Relaxed structures from a DFT study of Sc(N(CH3)2)3 adsorbed on Al/Sc-terminated Al3Sc(111) precovered with 15.3 Al per nm²

They can include metastable forms and reference structures, such as a clean host or a free molecule. Learned potentials proposed many of the starting structures, and made any amorphous part.

A slab (Al115C6H18N3Sc29), relaxed in rev-vdW-DF2 with the first 56 atoms held:
171
Lattice="15.3199 0 0 -7.66 13.2674 0 0 0 27.5" pbc="T T F"
Sc 0 0 6
Al 7.66 0 6
Al 2.736 0.948 6
Al 10.396 0.948 6
Sc 5.471 1.895 6
Al 13.131 1.895 6
Al 0.547 2.843 6
Al 8.207 2.843 6
Al 3.283 3.791 6
Sc 10.943 3.791 6
Al -1.641 4.738 6
Al 6.019 4.738 6
Sc 1.094 5.686 6
Al 8.754 5.686 6
Al -3.83 6.634 6
Al 3.83 6.634 6
Al -1.094 7.581 6
Sc 6.566 7.581 6
Al 1.641 8.529 6
Al 9.301 8.529 6
Sc -3.283 9.477 6
Al 4.377 9.477 6
Al -0.547 10.424 6
Al 7.113 10.424 6
Al -5.471 11.372 6
Sc 2.189 11.372 6
Al -2.736 12.32 6
Al 4.924 12.32 6
Al 6.019 0.316 8.364
Al 13.678 0.316 8.364
Al 1.094 1.264 8.364
Sc 8.754 1.264 8.364
Al 3.83 2.211 8.364
Al 11.49 2.211 8.364
Sc -1.094 3.159 8.364
Al 6.566 3.159 8.364
Al 1.641 4.107 8.364
Al 9.301 4.107 8.364
Sc 4.377 5.054 8.364
Al 12.037 5.054 8.364
Al -0.547 6.002 8.364
Al 7.113 6.002 8.364
Al 2.189 6.95 8.364
Sc 9.848 6.95 8.364
Al -2.736 7.897 8.364
Al 4.924 7.897 8.364
Sc 0 8.845 8.364
Al 7.66 8.845 8.364
Al -4.924 9.793 8.364
Al 2.736 9.793 8.364
Al -2.189 10.74 8.364
Sc 5.471 10.74 8.364
Al 0.547 11.688 8.364
Al 8.207 11.688 8.364
Sc -4.377 12.636 8.364
Al 3.283 12.636 8.364
Al -0.544 1.601 10.735
Sc 2.204 2.534 10.748
Al 5.455 6.311 10.722
Al 8.223 7.257 10.715
Al -4.377 8.196 10.72
Sc 3.283 8.215 10.723
Al -1.643 9.145 10.719
Al 6.014 9.176 10.694
Al 1.072 10.085 10.713
Sc 8.754 10.106 10.742
Al -3.836 11.072 10.723
Al 3.821 11.06 10.704
Al 6.555 12.005 10.719
Al -5.999 12.96 10.724
Al 1.631 12.965 10.722
Al 4.399 0.644 10.753
Sc 12.036 0.638 10.753
Al 7.136 1.573 10.772
Al 9.86 2.533 10.761
Al 4.934 3.48 10.759
Al 12.614 3.476 10.78
Al 0.024 4.434 10.834
Sc 7.664 4.419 10.76
Al 2.731 5.375 10.82
Al 10.413 5.359 10.77
Sc -2.174 6.308 10.787
Al 0.55 7.24 10.815
Sc -1.091 11.998 10.756
Sc 6.567 7.635 12.96
Sc -3.332 9.479 13.005
Sc 2.149 11.36 12.982
Sc -7.648 13.261 13.005
Al 10.388 0.886 13.146
Sc 5.554 1.915 13.146
Al 6.025 4.813 13.12
Al 9.282 8.513 13.146
Al 1.654 8.556 13.091
Al 4.384 9.512 13.108
Al -0.587 10.378 13.134
Al 7.093 10.446 13.145
Al -5.483 11.399 13.121
Al 2.768 0.939 13.154
Al 13.177 1.872 13.155
Al 0.591 2.806 13.174
Al 8.26 2.857 13.208
Al 3.354 3.795 13.206
Sc 10.977 3.759 13.162
Al 8.758 5.726 13.182
Al 11.468 6.646 13.188
Al 3.864 6.671 13.16
Al -2.733 12.315 13.163
Al 4.914 12.294 13.164
Al 0.022 13.243 13.239
Al -1.647 4.712 13.314
Al -1.102 7.636 13.265
Sc 1.111 5.677 13.457
Al 7.051 6.119 15.446
Al 2.923 9.887 15.399
Al 13.611 0.227 15.484
Al 1.127 1.201 15.467
Al -3.038 8.051 15.546
Al 5.027 8.134 15.463
Al 7.603 8.94 15.495
Al -5.098 9.841 15.496
Al -2.426 10.745 15.484
Al 0.507 11.241 15.46
Al 8.104 11.704 15.51
Al 3.194 12.6 15.506
Al 5.985 0.078 15.563
Al 3.898 1.707 15.555
Al 10.072 2.037 15.608
Al 5.125 4.128 15.633
Al 9.188 4.53 15.606
Al 11.785 5.318 15.622
Al 1.255 7.834 15.633
Al 7.251 2.543 15.733
Al 12.597 2.7 15.721
Al -0.3 3.69 15.701
Al -0.992 6.344 15.744
Al -4.588 12.46 15.669
Al 2.313 3.728 15.779
Al 9.679 7.172 15.818
Al 5.48 10.839 15.779
Al 3.361 6.185 15.876
Al 8.444 0.287 16.731
Al -0.791 9.073 16.717
Al 1.086 5.596 17.215
Sc -1.083 11.711 18.112
H -4.302 12.928 18.227
N -0.719 9.52 18.602
N 0.555 13.229 18.621
H 1.403 9.649 18.666
H 2.162 11.833 18.658
H 6.829 1.537 18.95
H -2.785 9.114 18.907
C 0.57 9.251 19.266
N -2.607 12.251 19.264
C 1.75 12.653 19.267
C -3.959 12.751 19.259
H 10.207 0.144 19.386
C 7.742 1.123 19.401
H 8.509 1.92 19.43
H -1.69 7.788 19.405
H 0.74 8.164 19.387
C -1.813 8.888 19.371
H -4.668 12.04 19.734
H 3.614 0.448 19.804
H 0.604 9.709 20.273
H 1.51 12.261 20.274
H 7.518 0.835 20.442
H -1.829 9.256 20.411
H -1.063 11.683 20.611
C -2.111 12.06 20.613
H -2.706 11.318 21.185
H -2.101 13.002 21.199

A slab (Al115C6H18N3Sc29), relaxed in rev-vdW-DF2 with the first 56 atoms held:
171
Lattice="15.3199 0 0 -7.66 13.2674 0 0 0 27.5" pbc="T T F"
Sc 0 0 6
Al 7.66 0 6
Al 2.736 0.948 6
Al 10.396 0.948 6
Sc 5.471 1.895 6
Al 13.131 1.895 6
Al 0.547 2.843 6
Al 8.207 2.843 6
Al 3.283 3.791 6
Sc 10.943 3.791 6
Al -1.641 4.738 6
Al 6.019 4.738 6
Sc 1.094 5.686 6
Al 8.754 5.686 6
Al -3.83 6.634 6
Al 3.83 6.634 6
Al -1.094 7.581 6
Sc 6.566 7.581 6
Al 1.641 8.529 6
Al 9.301 8.529 6
Sc -3.283 9.477 6
Al 4.377 9.477 6
Al -0.547 10.424 6
Al 7.113 10.424 6
Al -5.471 11.372 6
Sc 2.189 11.372 6
Al -2.736 12.32 6
Al 4.924 12.32 6
Al 6.019 0.316 8.364
Al 13.678 0.316 8.364
Al 1.094 1.264 8.364
Sc 8.754 1.264 8.364
Al 3.83 2.211 8.364
Al 11.49 2.211 8.364
Sc -1.094 3.159 8.364
Al 6.566 3.159 8.364
Al 1.641 4.107 8.364
Al 9.301 4.107 8.364
Sc 4.377 5.054 8.364
Al 12.037 5.054 8.364
Al -0.547 6.002 8.364
Al 7.113 6.002 8.364
Al 2.189 6.95 8.364
Sc 9.848 6.95 8.364
Al -2.736 7.897 8.364
Al 4.924 7.897 8.364
Sc 0 8.845 8.364
Al 7.66 8.845 8.364
Al -4.924 9.793 8.364
Al 2.736 9.793 8.364
Al -2.189 10.74 8.364
Sc 5.471 10.74 8.364
Al 0.547 11.688 8.364
Al 8.207 11.688 8.364
Sc -4.377 12.636 8.364
Al 3.283 12.636 8.364
Al 4.387 0.637 10.711
Al -0.54 1.6 10.725
Al 7.128 1.578 10.725
Sc 2.193 2.528 10.727
Al 4.916 3.499 10.716
Sc 7.652 4.422 10.736
Al 10.401 5.347 10.741
Sc -2.189 6.306 10.748
Al 5.456 6.326 10.709
Al 8.218 7.269 10.703
Al -4.374 8.201 10.722
Al -1.622 9.152 10.744
Al 6.005 9.174 10.71
Sc 8.756 10.114 10.745
Al -3.821 11.069 10.73
Al 6.553 11.999 10.718
Al -5.995 12.95 10.699
Sc 12.038 0.638 10.76
Al 9.838 2.51 10.764
Al 12.588 3.469 10.752
Al 0.011 4.431 10.814
Al 2.709 5.386 10.823
Al 0.547 7.248 10.842
Sc 3.273 8.21 10.78
Al 1.085 10.085 10.786
Al 3.814 11.052 10.771
Sc -1.085 12.006 10.77
Al 1.645 12.943 10.768
Sc 5.487 1.928 13.005
Sc 6.59 7.628 12.977
Sc -3.302 9.473 13.024
Sc -7.609 13.24 12.968
Al 2.764 0.924 13.11
Al 13.201 1.864 13.132
Sc 10.925 3.73 13.134
Al 3.304 3.767 13.111
Al 5.999 4.788 13.105
Al 8.761 5.709 13.092
Al 11.463 6.637 13.138
Al 9.332 8.508 13.14
Al 7.121 10.446 13.148
Al 7.62 0.034 13.188
Al 10.381 0.902 13.216
Al 0.572 2.793 13.165
Al 8.176 2.84 13.183
Al -1.656 4.678 13.184
Al -1.142 7.573 13.179
Al 4.402 9.496 13.18
Al -0.585 10.396 13.178
Al -5.444 11.374 13.156
Sc 2.153 11.362 13.171
Al -2.756 12.334 13.194
Al 4.962 12.308 13.177
Al 3.878 6.616 13.25
Al 1.622 8.546 13.315
Sc 1.08 5.678 13.47
Al 7.207 6.185 15.34
Al 13.813 0.353 15.441
Al 3.823 1.969 15.422
Al 9.108 4.242 15.442
Al 1.257 1.037 15.471
Al 6.21 3.427 15.46
Al 11.485 5.358 15.514
Al -2.85 7.888 15.474
Al 5.198 8.072 15.517
Al 7.837 8.847 15.48
Al -2.235 10.796 15.525
Al 8.324 11.649 15.518
Al 6.069 0.421 15.587
Al 12.993 3.063 15.626
Al -4.907 9.73 15.553
Al 3.1 9.875 15.608
Al 3.738 12.506 15.61
Al 10.639 1.931 15.729
Al 2.858 4.448 15.67
Al 2.682 7.159 15.728
Al 0.016 7.939 15.725
Al 1.146 13.061 15.658
Al -1.236 5.629 15.759
Al 0.433 10.552 15.753
Al 5.785 10.734 15.785
Al -4.312 12.495 15.769
Al 0.349 3.457 15.884
Al 9.555 6.941 16.558
Al 4.986 5.624 16.68
Al 8.107 2.114 16.763
Al 0.995 5.741 17.203
Sc 7.577 4.815 17.893
N 9.133 6.439 18.423
N 8.1 2.683 18.625
H 4.709 3.363 18.561
H 10.824 5.159 18.604
N 5.455 5.355 18.557
H 7.737 8.035 18.593
H 10.189 3.086 18.676
H 6.162 1.849 18.909
H 5.721 7.447 18.861
C 4.686 4.263 19.191
C 10.312 5.949 19.17
C 8.551 7.575 19.171
C 9.412 2.625 19.302
H 3.626 4.555 19.315
H 11.04 6.766 19.336
C 7.117 1.945 19.444
C 5.283 6.578 19.37
H 9.312 8.357 19.352
H 9.714 1.577 19.487
H 4.209 6.79 19.527
H 7.482 0.924 19.661
H 5.087 4.015 20.191
H 10.027 5.552 20.162
H 8.159 7.258 20.155
H 9.384 3.141 20.28
H 6.934 2.446 20.412
H 5.753 6.472 20.366

A slab (Al115C6H18N3Sc29), relaxed in rev-vdW-DF2 with the first 56 atoms held:
171
Lattice="15.3199 0 0 -7.66 13.2674 0 0 0 27.5" pbc="T T F"
Sc 0 0 6
Al 7.66 0 6
Al 2.736 0.948 6
Al 10.396 0.948 6
Sc 5.471 1.895 6
Al 13.131 1.895 6
Al 0.547 2.843 6
Al 8.207 2.843 6
Al 3.283 3.791 6
Sc 10.943 3.791 6
Al -1.641 4.738 6
Al 6.019 4.738 6
Sc 1.094 5.686 6
Al 8.754 5.686 6
Al -3.83 6.634 6
Al 3.83 6.634 6
Al -1.094 7.581 6
Sc 6.566 7.581 6
Al 1.641 8.529 6
Al 9.301 8.529 6
Sc -3.283 9.477 6
Al 4.377 9.477 6
Al -0.547 10.424 6
Al 7.113 10.424 6
Al -5.471 11.372 6
Sc 2.189 11.372 6
Al -2.736 12.32 6
Al 4.924 12.32 6
Al 6.019 0.316 8.364
Al 13.678 0.316 8.364
Al 1.094 1.264 8.364
Sc 8.754 1.264 8.364
Al 3.83 2.211 8.364
Al 11.49 2.211 8.364
Sc -1.094 3.159 8.364
Al 6.566 3.159 8.364
Al 1.641 4.107 8.364
Al 9.301 4.107 8.364
Sc 4.377 5.054 8.364
Al 12.037 5.054 8.364
Al -0.547 6.002 8.364
Al 7.113 6.002 8.364
Al 2.189 6.95 8.364
Sc 9.848 6.95 8.364
Al -2.736 7.897 8.364
Al 4.924 7.897 8.364
Sc 0 8.845 8.364
Al 7.66 8.845 8.364
Al -4.924 9.793 8.364
Al 2.736 9.793 8.364
Al -2.189 10.74 8.364
Sc 5.471 10.74 8.364
Al 0.547 11.688 8.364
Al 8.207 11.688 8.364
Sc -4.377 12.636 8.364
Al 3.283 12.636 8.364
Al 4.397 0.642 10.748
Al -0.541 1.6 10.737
Sc 2.207 2.532 10.746
Al 5.453 6.313 10.725
Al 8.219 7.256 10.716
Al -4.378 8.197 10.717
Sc 3.278 8.218 10.739
Al -1.643 9.144 10.712
Al 6.008 9.181 10.698
Al 1.074 10.088 10.706
Al -3.837 11.071 10.719
Al 3.819 11.06 10.701
Sc -1.091 11.998 10.739
Al 6.555 12.003 10.72
Al -6.001 12.956 10.726
Al 1.633 12.966 10.715
Sc 12.04 0.637 10.757
Al 7.135 1.575 10.761
Al 9.863 2.533 10.758
Al 4.936 3.481 10.753
Al 12.615 3.478 10.78
Al 0.022 4.431 10.832
Sc 7.665 4.414 10.766
Al 2.73 5.377 10.815
Al 10.411 5.362 10.772
Sc -2.177 6.311 10.798
Al 0.548 7.239 10.818
Sc 8.753 10.104 10.752
Sc 6.562 7.644 12.959
Sc -3.325 9.469 12.994
Sc 2.153 11.368 12.971
Sc -7.651 13.255 13.007
Al 10.394 0.888 13.135
Sc 5.555 1.921 13.127
Al 6.031 4.819 13.123
Al 1.65 8.562 13.127
Al 4.373 9.521 13.129
Al -0.582 10.363 13.09
Al 7.097 10.446 13.15
Al -2.736 12.315 13.135
Al 2.777 0.924 13.163
Al 13.181 1.872 13.164
Al 0.6 2.792 13.165
Al 8.262 2.852 13.229
Al 3.362 3.797 13.176
Sc 10.976 3.764 13.158
Al 8.753 5.731 13.177
Al 11.463 6.647 13.21
Al 3.862 6.668 13.177
Al 9.286 8.515 13.153
Al -5.466 11.409 13.152
Al 4.91 12.299 13.174
Al 0.019 13.253 13.197
Al -1.647 4.708 13.324
Al -1.095 7.628 13.292
Sc 1.114 5.653 13.439
Al 7.061 6.147 15.435
Al -2.344 10.75 15.419
Al 0.445 11.399 15.367
Al 6.027 0.087 15.527
Al 13.621 0.218 15.498
Al 1.177 1.161 15.466
Al 10.033 2.086 15.538
Al 5.019 8.153 15.467
Al 7.631 8.944 15.501
Al -5.041 9.857 15.5
Al 2.817 9.901 15.461
Al 8.153 11.705 15.51
Al 3.93 1.701 15.552
Al 5.118 4.138 15.619
Al 9.196 4.58 15.615
Al 11.807 5.323 15.65
Al 1.266 7.743 15.63
Al -2.946 8.093 15.595
Al 3.147 12.597 15.57
Al 12.574 2.679 15.725
Al -0.305 3.636 15.686
Al 2.312 3.709 15.717
Al 5.479 10.836 15.706
Al 7.231 2.588 15.785
Al -0.97 6.312 15.764
Al 9.748 7.212 15.798
Al -4.486 12.447 15.818
Al 3.39 6.169 15.922
Al -0.609 9.226 16.712
Al 8.451 0.37 16.754
Al 1.099 5.518 17.203
Sc 1.522 11.083 18.116
H 4.633 9.653 18.256
H 10.797 0.372 18.633
N -0.225 9.687 18.573
H -1.764 11.16 18.555
N 1.039 13.258 18.639
H 1.092 8.075 19.016
H -1.058 13.225 19.002
C 9.902 0.629 19.22
H 9.803 1.731 19.229
C -1.392 10.347 19.196
H -2.225 9.633 19.343
C 4.313 9.872 19.286
N 3.001 10.473 19.287
C 0.184 8.545 19.419
C 7.527 0.324 19.47
H -0.611 7.777 19.468
H 7.428 1.419 19.591
H 4.327 8.916 19.85
H 5.073 10.536 19.75
H -1.131 10.762 20.188
H 10.058 0.295 20.26
H 0.392 8.878 20.451
H -0.049 13.149 20.48
C 2.527 10.739 20.631
H 1.506 11.184 20.619
H 2.458 9.818 21.246
H 3.173 11.457 21.178

A slab (Al115C6H18N3Sc29), relaxed in rev-vdW-DF2 with the first 56 atoms held:
171
Lattice="15.3199 0 0 -7.66 13.2674 0 0 0 27.5" pbc="T T F"
Sc 0 0 6
Al 7.66 0 6
Al 2.736 0.948 6
Al 10.396 0.948 6
Sc 5.471 1.895 6
Al 13.131 1.895 6
Al 0.547 2.843 6
Al 8.207 2.843 6
Al 3.283 3.791 6
Sc 10.943 3.791 6
Al -1.641 4.738 6
Al 6.019 4.738 6
Sc 1.094 5.686 6
Al 8.754 5.686 6
Al -3.83 6.634 6
Al 3.83 6.634 6
Al -1.094 7.581 6
Sc 6.566 7.581 6
Al 1.641 8.529 6
Al 9.301 8.529 6
Sc -3.283 9.477 6
Al 4.377 9.477 6
Al -0.547 10.424 6
Al 7.113 10.424 6
Al -5.471 11.372 6
Sc 2.189 11.372 6
Al -2.736 12.32 6
Al 4.924 12.32 6
Al 6.019 0.316 8.364
Al 13.678 0.316 8.364
Al 1.094 1.264 8.364
Sc 8.754 1.264 8.364
Al 3.83 2.211 8.364
Al 11.49 2.211 8.364
Sc -1.094 3.159 8.364
Al 6.566 3.159 8.364
Al 1.641 4.107 8.364
Al 9.301 4.107 8.364
Sc 4.377 5.054 8.364
Al 12.037 5.054 8.364
Al -0.547 6.002 8.364
Al 7.113 6.002 8.364
Al 2.189 6.95 8.364
Sc 9.848 6.95 8.364
Al -2.736 7.897 8.364
Al 4.924 7.897 8.364
Sc 0 8.845 8.364
Al 7.66 8.845 8.364
Al -4.924 9.793 8.364
Al 2.736 9.793 8.364
Al -2.189 10.74 8.364
Sc 5.471 10.74 8.364
Al 0.547 11.688 8.364
Al 8.207 11.688 8.364
Sc -4.377 12.636 8.364
Al 3.283 12.636 8.364
Al 4.377 0.623 10.716
Al -0.522 1.571 10.749
Al 7.139 1.58 10.698
Sc 2.22 2.542 10.744
Al 9.842 2.507 10.697
Al 4.925 3.523 10.707
Al 12.629 3.452 10.706
Al 10.391 5.38 10.716
Sc -2.188 6.285 10.746
Al -4.378 8.207 10.745
Sc 3.258 8.23 10.744
Al 6.017 9.169 10.743
Al 1.055 10.081 10.706
Al 3.841 11.055 10.716
Al -6.008 12.953 10.746
Al 1.632 12.971 10.697
Sc 12.043 0.623 10.775
Al 0.029 4.427 10.802
Sc 7.669 4.43 10.779
Al 2.72 5.393 10.803
Al 5.467 6.342 10.751
Al 0.538 7.24 10.802
Al 8.216 7.267 10.769
Al -1.658 9.144 10.754
Sc 8.757 10.11 10.779
Al -3.832 11.062 10.773
Sc -1.098 12.006 10.781
Al 6.566 11.997 10.77
Sc 5.511 1.944 12.961
Sc 10.97 3.743 12.958
Sc 2.132 11.379 12.957
Al 7.637 0 13.126
Al 10.417 0.926 13.12
Al 2.789 0.967 13.107
Al 13.185 1.869 13.142
Al 0.61 2.805 13.125
Al 8.223 2.868 13.121
Al 6.018 4.802 13.139
Al 11.481 6.583 13.107
Al 3.828 6.709 13.135
Al -1.153 7.548 13.138
Sc 6.571 7.634 13.117
Sc -3.326 9.46 13.125
Al 4.336 9.514 13.105
Al -0.596 10.39 13.144
Sc -7.617 13.239 13.123
Al 3.335 3.828 13.211
Al -1.633 4.684 13.206
Al 9.29 8.505 13.207
Al 1.584 8.552 13.203
Al 7.099 10.449 13.206
Al -5.442 11.374 13.215
Al 8.785 5.681 13.278
Al 4.902 12.297 13.258
Al -2.74 12.351 13.27
Sc 1.095 5.683 13.392
Al 7.113 1.589 15.364
Al 9.87 2.532 15.36
Al 3.49 10.809 15.441
Al 1.647 12.937 15.361
Al 1.531 1.016 15.537
Al 4.349 1.064 15.453
Al 12.504 3.085 15.479
Al 5.326 3.6 15.479
Al 10.776 5.181 15.46
Al -3.149 7.652 15.527
Al 4.926 8.386 15.525
Al 0.799 10.385 15.482
Al 14.095 0.927 15.618
Al 6.419 6.062 15.628
Al -1.876 10.089 15.64
Al -0.023 3.394 15.695
Al 3.673 5.859 15.717
Al -0.337 7.82 15.726
Al 7.476 9.177 15.668
Al -5.113 9.476 15.662
Al -6.733 11.687 15.677
Al 5.94 11.58 15.849
Al 8.924 6.957 15.885
Al 2.298 8.151 15.945
Al -3.897 11.83 15.877
Al 2.653 3.409 15.976
Al -1.641 5.488 15.982
Al 11.533 0.574 16.526
Al 7.999 4.015 16.537
Al -0.882 12.482 16.533
Al 1.105 5.685 16.616
Sc 8.762 1.264 17.769
N 10.937 0.744 18.393
N 8.128 3.403 18.402
N -0.431 12.911 18.399
H 2.914 11.92 18.546
H 5.599 1.002 18.559
H 11.726 2.711 18.581
H 6.028 3.107 18.569
H 10.121 4.128 18.578
H 0.881 11.246 18.584
C 6.08 0.203 19.141
C 11.685 1.769 19.148
C 6.859 3.538 19.146
C 3.367 12.734 19.13
C 9.185 4.11 19.155
C 0.086 11.75 19.152
H 12.728 1.441 19.325
H 6.624 4.604 19.327
H -0.718 11.01 19.33
H 4.424 12.462 19.318
H -2.342 12.691 19.332
H 8.893 5.16 19.35
H 6.389 0.61 20.123
H 11.227 1.966 20.135
H 6.909 3.037 20.131
H 9.375 3.633 20.135
H 0.486 12.049 20.139
H 2.862 12.794 20.113

A slab (Al115Sc28), relaxed in rev-vdW-DF2 with the first 56 atoms held:
143
Lattice="15.3199 0 0 -7.66 13.2674 0 0 0 27.5" pbc="T T F"
Sc 0 0 6
Al 7.66 0 6
Al 2.736 0.948 6
Al 10.396 0.948 6
Sc 5.471 1.895 6
Al 13.131 1.895 6
Al 0.547 2.843 6
Al 8.207 2.843 6
Al 3.283 3.791 6
Sc 10.943 3.791 6
Al -1.641 4.738 6
Al 6.019 4.738 6
Sc 1.094 5.686 6
Al 8.754 5.686 6
Al -3.83 6.634 6
Al 3.83 6.634 6
Al -1.094 7.581 6
Sc 6.566 7.581 6
Al 1.641 8.529 6
Al 9.301 8.529 6
Sc -3.283 9.477 6
Al 4.377 9.477 6
Al -0.547 10.424 6
Al 7.113 10.424 6
Al -5.471 11.372 6
Sc 2.189 11.372 6
Al -2.736 12.32 6
Al 4.924 12.32 6
Al 6.019 0.316 8.364
Al 13.678 0.316 8.364
Al 1.094 1.264 8.364
Sc 8.754 1.264 8.364
Al 3.83 2.211 8.364
Al 11.49 2.211 8.364
Sc -1.094 3.159 8.364
Al 6.566 3.159 8.364
Al 1.641 4.107 8.364
Al 9.301 4.107 8.364
Sc 4.377 5.054 8.364
Al 12.037 5.054 8.364
Al -0.547 6.002 8.364
Al 7.113 6.002 8.364
Al 2.189 6.95 8.364
Sc 9.848 6.95 8.364
Al -2.736 7.897 8.364
Al 4.924 7.897 8.364
Sc 0 8.845 8.364
Al 7.66 8.845 8.364
Al -4.924 9.793 8.364
Al 2.736 9.793 8.364
Al -2.189 10.74 8.364
Sc 5.471 10.74 8.364
Al 0.547 11.688 8.364
Al 8.207 11.688 8.364
Sc -4.377 12.636 8.364
Al 3.283 12.636 8.364
Al 4.387 0.637 10.7
Al -0.541 1.603 10.721
Al 7.132 1.588 10.71
Sc 2.192 2.525 10.721
Al 4.913 3.507 10.713
Al 5.46 6.328 10.721
Al 8.217 7.265 10.738
Al -4.38 8.199 10.727
Al -1.625 9.15 10.733
Al 6.011 9.169 10.735
Al -3.825 11.069 10.72
Sc -1.085 12.007 10.741
Al 6.559 11.998 10.714
Al -5.994 12.95 10.695
Sc 12.037 0.632 10.76
Al 9.845 2.521 10.766
Al 12.585 3.469 10.754
Al 0.005 4.429 10.804
Sc 7.65 4.427 10.754
Al 2.707 5.381 10.81
Al 10.392 5.351 10.764
Sc -2.194 6.304 10.757
Al 0.546 7.252 10.83
Sc 3.274 8.211 10.784
Al 1.088 10.086 10.77
Sc 8.757 10.109 10.757
Al 3.82 11.05 10.767
Al 1.651 12.943 10.753
Sc 5.5 1.926 12.975
Sc 6.577 7.611 13.037
Sc -3.291 9.491 13.008
Sc -7.597 13.259 12.963
Al 7.63 0.036 13.107
Al 2.786 0.943 13.113
Al 13.195 1.857 13.117
Al 3.289 3.774 13.11
Al 5.975 4.774 13.111
Al -0.582 10.406 13.135
Al -5.435 11.396 13.144
Al 10.388 0.904 13.236
Al 0.575 2.806 13.163
Al 8.211 2.809 13.235
Sc 10.934 3.723 13.165
Al -1.668 4.671 13.186
Al 8.749 5.69 13.187
Al 3.841 6.604 13.213
Al 11.454 6.639 13.176
Al -1.148 7.585 13.171
Al 9.332 8.512 13.178
Al 4.4 9.487 13.196
Al 7.118 10.456 13.159
Sc 2.158 11.366 13.15
Al -2.737 12.347 13.168
Al 4.97 12.303 13.171
Al 1.634 8.554 13.329
Sc 1.035 5.689 13.421
Al 13.846 0.403 15.435
Al 3.91 2.089 15.402
Al 6.391 3.373 15.429
Al 6.079 0.403 15.542
Al 1.321 1.135 15.464
Al -2.785 7.966 15.479
Al 7.829 9.064 15.537
Al -4.824 9.972 15.526
Al -2.194 10.853 15.485
Al 8.365 11.779 15.493
Al 1.126 13.048 15.539
Al 12.893 3.038 15.573
Al 9.089 4.224 15.566
Al 11.49 5.348 15.575
Al 7.45 6.319 15.568
Al 5.235 8.228 15.587
Al 3.113 9.902 15.62
Al 3.734 12.55 15.589
Al 2.628 4.363 15.684
Al 4.969 5.604 15.698
Al -1.259 5.663 15.729
Al 2.709 7.134 15.732
Al 0.065 7.919 15.702
Al 0.456 10.517 15.685
Al 5.798 10.887 15.821
Al -4.236 12.659 15.775
Al 10.578 1.89 15.882
Al 0.164 3.425 15.923
Al 9.871 7.394 16.036
Al 8.081 2.006 16.868
Al 0.945 5.754 17.204
